Calculated properties

Si: silicon with 2 Si and 1 Sn added, structure 12b153 by PBEsol -> energy change from the start 0.63 eV
ZrO2: monoclinic ZrO2 with 2 Al and 1 Cl added, and 2 Zr removed, in charge state −1, structure d420bc by r²SCAN -> energy change from the start -1.90 eV
BN: monolayer hexagonal BN with 3 C and 1 O added, and 3 B removed, structure c0d05a by r²SCAN -> energy change from the start -3.54 eV
AlN: AlN with 3 N, 1 Sc and 1 Si added, and 2 Al removed, in charge state +1, structure 4f9cca by PBEsol -> energy change from the start 1.16 eV